DFT results

Q: What does r2SCAN+rVV10 give for a free-standing (101) slab of tetragonal (P42/nmc) ZrO$_{2}$ with 5 cation layers (indexed on a 3.6 × 3.6 × 5.2 Å cell, with 4 HF taken up on each face per 45 Å² cell) (remark: not checked against measurements; sensitive to the arrangement of H; the k-mesh can miss a band edge)?
A: The ionisation energy (mean of both faces) is 7.47 eV, the mean electron affinity of the two faces is 2.69 eV and the calculated energy gap (counting any surface states) is 4.78 eV.

Q: What does r2SCAN+rVV10 give for a free-standing (011) slab of polar orthorhombic (Pca21) Hf$_{0.5}$Zr$_{0.5}$O$_{2}$ with 8 cation layers (polar axis c, Hf and Zr in alternate planes, with 1 HF taken up on each face per 37 Å² cell) (remark: the same calculation in HSE06 missed its lab check; it may have no barrier to the lower form; sensitive to the arrangement of H; only metastable; the k-mesh can miss a band edge)?
A: The bulk-referenced IP on the positive side of the polarization is 7.02 eV and the ionization energy (IE) from the bulk VBM at the face with negative polarization charge is 8.95 eV.

Q: What does HSE06 on r2SCAN+rVV10 geometries give for a free-standing (001) film of 6 cation layers cut from non-polar orthorhombic (Pbcn) HfO2 (indexed on a 4.9 × 5.7 × 5.2 Å cell, with 1 H2O taken up on each face per 28 Å² cell) (remark: this method missed its lab check; sensitive to the arrangement of H; the k-mesh can miss a band edge)?
A: The depth of the bulk valence band maximum below the average of the two surface vacuum levels is 7.53 eV.